When MgVGaO4 (Imma, #74) is calculated with MACE-MPA-0 (machine-learned potential), the lowest optical-branch frequency at the BZ center (negative for an imaginary mode) is 177.6 cm⁻¹. When Ta2WAl (P4/mmm, #123) is calculated with DFT-PBEsol, the E_f is -0.1 eV/atom. When CuS2C2O6F6 (P-1, #2) is calculated with rev-vdW-DF2, the magnetic moment per atom is 0.1 μ_B/atom. When MnAu3Ga (P21/m) is calculated with DFT-r2SCAN, the magnetic moment per atom is 0.9 μ_B/atom.